Computed values

We ran DFT-HSE06 on LuIr3B2 (space group P6/mmm, no. 191) and found that its N(E) within ~0.2 eV of EF is 0.194 states/eV per atom.
We ran rVV10 on SnPb3Cl4I4 (space group P1) (remark: doubtful: it relaxed to a cell whose proportions differ from the given one's by over 8%) and found that its bulk modulus K is 22 GPa.